binary-encounter-Bethe (BEB) theory on G0W0 levels//ωB97X-D3(BJ) run on gaseous ReO2H, name: hydridodioxorhenium (remark: not checked against measurements; a ground state's spin is unsure) finished: σ_ion (total, electron impact, 100 eV) = 8.24 Å², σ_ion (total, electron impact, 200 eV) = 6.94 Å², σ_ion (total, electron impact, 500 eV) = 4.29 Å², σ_ion (total, electron impact, 1000 eV) = 2.65 Å²
DD-RSH-CAM run on zinc-blende cadmium telluride, Re(Cd) defect finished: ZPL (h⁺ capture at q = 0) = 0.74 eV, E_rel (h⁺ capture at q = 0) = 0.28 eV, crossing-point barrier for nonradiative multiphonon hole capture by the center in charge state 0 = 0.20 eV, peak photon energy emitted if hole capture by the 0 charge state is radiative = 0.47 eV
ωB97M-V/SMD//B3LYP-D4 run on intermediate in the aqueous cleavage of the Si-O bond of Si(OSiH3)2(OH)-OH (a cluster model of SiO2) by OH⁻, 3 further explicit waters, etchant at 1 mol/L, associative path; at this point: adduct finished: WBI(Si–O_leaving) = 0.55, IAO-derived charge of the silicon center = 1.85 e, partial charge on the leaving oxygen from intrinsic atomic orbital analysis = -0.90 e
DFT-r2SCAN run on wurtzite zinc oxide, Sc(Zn) defect, in its lowest form at each charge (remark: not checked against measurements) finished: relaxation volume for q = +1, EF at the VBM = 6.4 Å3, defect relaxation volume in charge state +1 at EF = E_CBM = 8.1 Å3, rate of change of the formation energy with equibiaxial tensile strain in (001), charge +1, Fermi level at the top of the valence band = -92 meV/%, ∂E_form/∂ε for [100] uniaxial loading with free lateral relaxation, tensile strain positive, charge +1, Fermi energy at the VBM = -24 meV/%
PBE0-D3(BJ)/SMD//B3LYP-D4 run on attack of two HF on the Si–O bond of Si(OH)3-OB(OH)2 (borosilicate glass cluster model) in water, 3 further explicit waters, etchant at 1 mol/L, its parts already together, associative path (remark: this method missed its lab check; in ωB97M-V/SMD it lies below a neighboring minimum, so is no barrier from that side) finished: G(TS2) − G(separated reactants) for H transfer at 25 °C = 32.6 kJ mol⁻¹
r²SCAN on HSE06 geometries run on hexagonal gallium nitride, Ca(Ga)–Fe(Ga) pair, charge +1, spin 5/2, about Cs symmetry, nucleus: Ga with 4 N at 1.94 to 1.97 Å, 3.17 Å from the atom with the most spin, mean of 2 alike (remark: the ground state is unsure) finished: nuclear quadrupole coupling constant (NQCC) of gallium-69 = 8.00 MHz, integrated spin magnetization in the atom's Voronoi volume = 0.009 electrons
r²SCAN+rVV10 run on hydroxylated monoclinic HfO2(-111) with 2.3×10¹⁴ cm⁻² terminal and 2.3×10¹⁴ cm⁻² bridging OH groups, reaction O-Hf(NEtMe)3* + O → O-HfO(NEtMe)2* + NEtMe (ligand's substitution by a radical; following O-H* + Hf(NEtMe)4 → O-Hf(NEtMe)3* + HNEtMe; the grafted Hf is bonded to two O of the surface), 1.31 nm² cell (remark: not checked against measurements) finished: reaction energy from separated reactants to separated products = -2.68 eV, ΔE_rxn from the separated reactants to the separated products, at the most favourable site found = -2.75 eV
HSE06//r²SCAN+rVV10 run on monolayer MoS2, after replacing 1.4 S per nm² by F, 1.40 nm² cell finished: shift of the vacuum level from the unmodified surface, relative to the potential deep in the slab = 0.04 eV
rev-vdW-DF2 run on adsorbed HCOOH on Ru(10-15) bearing 1.2 preadsorbed 2,3-dimethylbutadiene (dmbd) molecules per nm², 1.69 nm² cell, dmbd: 2,3-dimethylbutadiene (remark: this method missed its lab check on clean surfaces; an adsorbed state may be short-lived; the clean surface's cell may differ in width) finished: adsorption energy relative to that on the clean surface (positive = destabilized) = -0.02 eV
r²SCAN with a full core hole run on amorphous 1:3:6 indium-gallium-zinc oxide, O atom (neighbours Ga at 1.82 Å (which has 4 O), Ga at 1.95 Å (5 O), In at 2.12 Å (6 O)), defect-free, quenched sample 6, 1 eV broadening, energy scale calibrated to ZnO's measured peak (remark: such values missed their lab check; a learned potential made the glass) finished: photon energy at which the O K-edge absorption cross section first reaches 0.25 Mb = 532.47 eV, centroid energy of the O K-edge absorption spectrum between 528 and 548 eV = 538.73 eV, 1st peak energy in O K-XANES (of 3 peaks) = 534.9 eV, energy of the 2nd of 3 maxima in the oxygen K-edge X-ray absorption spectrum = 539.7 eV, energy of the 3rd of 3 absorption maxima at the oxygen K edge = 543.6 eV
DFT-r2SCAN run on diamond(111), with one H on each top C atom, recoil ejection of C from the surface, kick along the outward normal to the C atom, which has 4 C-C bonds to the surface and lies 1.59 Å below the highest atom, 0.88 nm² cell at 0 K (remark: this method missed its lab check on differences between elements' cohesive energies) finished: neutral C removal energy at frozen geometry = 15.20 eV
TASK on r²SCAN geometries run on germanium-doped α-Ga2O3, R-3c, with Ge substituting for 1.56% of the Ga atoms (6.5×10²⁰ /cm³), periodic array of neutral dopants, at the undoped r2SCAN lattice, no spin-orbit coupling (remark: the same calculation in HSE06 missed its lab check) finished: Fermi energy measured from the top of the valence band = 5.317 eV, electron optical effective mass = 0.390 m0, plasma energy Ep without background dielectric screening = 1.51 eV